Computed values

formula & symmetry & case & functional & result & experimental value \\
\hline
Bi2Ru2O7 & Fd-3m & - & SCAN & largest local moment 0.96 μB; net magnetization 0.00 T; spin polarization ratio at the Fermi energy (absolute value) 0.00 %; energy gain of the FM state over the most stable alternative spin configuration -121 meV per magnetic atom & - \\
MgCdSe4 & R-3 & - & r2SCAN+rVV10 & bulk elastic modulus 59 GPa & - \\
Cu2 S1 Se1 & R3m & - & r2SCAN+rVV10 & modulus of rigidity (G) 18 GPa; Young modulus 51 GPa & - \\
Hf1 O9 Sr3 V2(10-12) surface & P-3m1 & - & r2SCAN & work function Φ 4.05 eV & - \\
Ba1 Na2 O8 Pd1 V2 & P-1 & - & HSE06 & computed minimum direct band gap 3.39 eV; computed band gap with SOC 3.21 eV & - \\
Ba3 Nb3 O15 W2 & P4/m & - & optB86b-vdW & density ρ 6.86 g cm⁻³; decomposition energy (negative if stable) 26 meV atom⁻¹; D(E$_F$) 0.15 per eV per atom & - \\
F4 Mo1 Rb1 & P2$_1$/c & - & r2SCAN & modulus of rigidity (G) 11 GPa; Young modulus 31 GPa & - \\
Sc2SiS & Cmcm & (010) surface & r2SCAN & work function Φ 3.25 eV & - \\
SnGeO4 & P21/c & - & r2SCAN & cell volume per atom 10.6 Å³/atom & - \\
(NO)(PF6) & P1 & - & r2SCAN+rVV10 & bulk elastic modulus 25 GPa & - \\
hexagonal RhB & - & - & r2SCAN & orientationally averaged coefficient of linear thermal expansion α$_L$ at 300 K from fully quasiharmonic r²SCAN calculations 8.3 10⁻⁶/K; fraction of the positive contribution to thermal expansion canceled by modes with negative Grüneisen parameters at 300 K (r2SCAN) 0.00 %; r2SCAN mismatch in average coefficient of linear thermal expansion over 300–1000 K against a target of 8 × 10⁻⁶/K 1.3 10⁻⁶/K & - \\
As1 Ga1 Se1 & R-3m & temperature: 600, bands: hse06, carriers: electrons, doping: 19 & perturbation theory (r2SCAN) & electronic relative permittivity ε$_{el}$ provided to AMSET 8.5 & - \\
FeB-type MnB & Pnma & - & r2SCAN & total magnetic moment per atom 1.04 μB per atom & saturation moment per atom 0.96 μB \\
W5Mo & Cmmm & (111) surface & r2SCAN+rVV10 & surface formation energy 4.11 J/m2 & - \\
HgZnSn2P4 & I-42m & temperature: 300 & Boltzmann equation in PET-MAD, on a structure that the potential relaxed and DFT didn't & coherence fraction κ$_C$/κ$_L$ at 300 K (MLIP, BTE) 0.64 %; 4-phonon scattering normalised by total scattering for heat-transporting modes at 300 K (phonon Boltzmann equation, MLFF) 17.9 %; Λ at κ$_{cum}$/κ$_L$ = 0.5 (MLP-based phonon BTE, 300 K) 83.8 nm; lattice thermal conductivity along the a axis at 300 K from the Boltzmann transport equation with a machine learning interatomic potential 10.63 W m⁻¹ K⁻¹; bb component of the lattice thermal conductivity tensor at 300 K (BTE with MLIP force constants) 10.63 W m⁻¹ K⁻¹; c-axis lattice thermal conductivity at 300 K from the Boltzmann transport equation with a machine-learned potential 7.65 W m⁻¹ K⁻¹ & - \\
Tl2NiTiO6 & P21/c & (11-2) surface & r2SCAN & valence band maximum below the vacuum level 5.95 eV & - \\